| formula | system | method | remark | result |
|---|---|---|---|---|
| interstitial H in amorphous Al-Sn-Zn oxide (Al:Sn:Zn = 1:2:4) | mean over 3 sites with 1 Sn around the site | HSE06 | a learned potential made the glass; not checked against measurements; a larger cell would probably lower r2SCAN's barrier at some sites | lowest single-hop barrier from metal-bound H to hydroxyl, charge state -1 0.78 eV |
| interstitial N2 in amorphous InGaZnO_x (In:Ga:Zn = 4:1:1) | sites beside voids, averaged | HISS | a learned potential made the glass; not checked against measurements; a lower hop is often missed; one hop doesn't show how mobile it is | lowest single-hop diffusion barrier for N2 (q = 0) 1.97 eV |